crystal & symmetry & functional & n∞ & high-frequency dielectric constant & optical constant n at 589 nm & optical birefringence (λ → ∞) & 589 nm birefringence & Abbe number (νd) \\
\hline
Ba₂Ca(BO₃)₂ & C2/m, no. 12 & r2SCAN shifted to the HSE06 gap & 1.76 & 3.11 & 1.78 & 0.078 & 0.082 & 56 \\
FrK₄F₅ & C2/m, no. 12 & r2SCAN shifted to the HSE06 gap & 1.45 & 2.11 & 1.46 & 0.007 & 0.007 & 84 \\